DFT results

## monoclinic lanthanum nickel manganite, transition: Curie
r²SCAN+U linear response results
magnon bandwidth from linear-response theory: 197 meV